Calculated properties

r2SCAN + spin-orbit coupling run on NaTlSiO4 (No. 62) finished: SOC-induced valence-band spin splitting = 0.00 meV, α (VB spin splitting) = 0.00 eV Å, magnitude of the conduction-band spin splitting = 0.00 meV, linear spin-splitting coefficient of the conduction band = 0.00 eV Å
r2SCAN + spin-orbit coupling run on CaLaPH2 (No. 63) finished: SOC-induced valence-band spin splitting = 0.00 meV, α (VB spin splitting) = 0.00 eV Å, magnitude of the conduction-band spin splitting = 0.00 meV, linear spin-splitting coefficient of the conduction band = 0.00 eV Å